When SrCrF5 (C2/c) is calculated with r2SCAN+U, the electrons per atom (filled shells, Cr 3d) is 3.8, the band centre from the valence band top (filled shells, Cr 3d) is -2.18 eV, the electrons per atom (filled shells, F 2p) is 5.7 and the band centre from the valence band top (filled shells, F 2p) is -3.54 eV.